| formula | functional | remark | r(Hf···N) of the scissile bond in the transition structure [Å] | net Bader charge of the adsorbate at the transition state [e] | ZPE difference between transition state and initial state [eV] |
|---|---|---|---|---|---|
| reaction HfCpNCl2* → HfCpCl2* + N* on Hf/N-terminated HfN(100) | rev-vdW-DF2 | the saddle has no imaginary mode on a rigid slab | 2.81 | -1.66 | -0.02 |